Computed values

Formula  Case  Theory  Result
gaseous NbCl5(PMe3)⁺  doublet, cation of: pentachloro(trimethylphosphine)niobium  ωB97X-D3(BJ)  Hirshfeld charge q(Nb) 0.71 e; lowest Hirshfeld partial charge on any Cl atom -0.14 e; highest Hirshfeld charge on any Cl atom 0.00 e; Hirshfeld charge on the trimethylphosphine ligand 0.80 e; Hirshfeld spin population on the Nb atom 0.03; minimum stockholder (Hirshfeld) spin population at an individual Cl atom 0.01
gaseous NbF5(SMe2)  name: (dimethyl sulfide)pentafluoroniobium  ωB97X-D3(BJ)  Hirshfeld charge q(Nb) 0.99 e; lowest Hirshfeld partial charge on any F atom -0.27 e; highest Hirshfeld charge on any F atom -0.23 e; Hirshfeld charge on the dimethyl sulphide ligand 0.27 e